First-principles data

Sr4SbBiO [I4mm] was studied in PBEsol, where its ΘD (elastic) equals 233.7 K. YScIn2N4 [P4mm] was studied in HISS, where its ΘD (elastic) equals 610.6 K.